DFT results

According to DFT (PBEsol), an uncharged 180° DW in SnS-type SnGeSe₂ monolayer (top sublayer Ge/Se, bottom sublayer Sn/Se) (domain period of 10 cells (two walls), walls started on rows of upper-side metal atoms) (remark: not checked against measurements; the wall may be at a saddle, and functionals differ widely) has a wall line energy γ_DW (negative values indicate a preference for stripes) of 30.03 meV/Å, a maximum-slope wall width between rows of 7.7 Å and a peak polar displacement between the walls normalised to that of the uniformly polarised layer of 0.98.